Computed values

## α-cristobalite SiO2(101) with 4.9 single silanols per nm², reaction O-Hf(C5H5)(NMe2)2* + NH3 → O-Hf(NH2)(NMe2)2* + CpH (co-reactant's ligand exchange; following O-H* + HfCp(NMe2)3 → O-Hf(C5H5)(NMe2)2* + HNMe2; the grafted Hf is bonded to one O of the surface), 1.63 nm² cell
transition-state theory on HSE06-D3(BJ)//r2SCAN+rVV10 results
remark: r2SCAN+rVV10 missed its lab check on barriers; a barrierless path may exist; a higher saddle may lie on the way; the products lie above the transition state
log10(rate/s⁻¹) per free site from the gas at 1 Torr, 100 °C: -7.7
log10(rate/s⁻¹) per free site from the gas at 1 Torr, 200 °C: -5.5
log10(rate/s⁻¹) per free site from the gas at 1 Torr, 300 °C: -4.0
log10(rate/s⁻¹) per free site from the gas at 1 Torr, 400 °C: -3.0
log10(k/s⁻¹) from the adsorbed state at 100 °C: -6.1
log10(k/s⁻¹) from the adsorbed state at 200 °C: -2.1

## Cl-covered Si(001)-2×1, reaction GeCl2(g) + Cl* → GeCl3* (insertion in a surface bond) at a surface Si atom, 2.36 nm² cell
transition-state theory on HSE06-D3(BJ)//r2SCAN+rVV10 with a ωB97M-V cluster correction results
remark: not checked against measurements
log10(r/s⁻¹) per free site from the gas at 1 Torr and 400 °C: -4.9
log10(r/s⁻¹) per free site from the gas at 1 Torr and 600 °C: -3.5
log10(r/s⁻¹) per free site from the gas at 1 Torr and 800 °C: -2.5
log10(r/s⁻¹) per free site from the gas at 1 Torr and 1000 °C: -1.9
log10(k/s⁻¹) from the adsorbed state at 400 °C: 3.4
log10(k/s⁻¹) from the adsorbed state at 600 °C: 5.3